Computed values

Compound, System, Functional, Remark, "Core-level Mo 3d5/2 binding energy (from the Fermi level, calibrated to one measured line) [eV]", Core-level Mo 3d5/2 binding-energy shift (relative to the substrate's own line) [eV]
O(2×1)/Mo(110) with threefold-hollow adsorption at θ_O = 0.5, "surface Mo atom (bonded to O and 10 Mo, and to N of the adsorbate; 0.9 Å below the adsorbate-free surface's top heavy atom; one of 2 alike) beside reacted ZrCp(NMe2)3 (split into C9H17N2Zr (on Mo and O) and C2H6N (on Mo)), coverage 0.89 × 10¹⁴ cm⁻²", PBEsol ΔSCF on r2SCAN+rVV10 geometries, "its lab check passed, but had no case like this; other products may be lower", 228.02, 0.12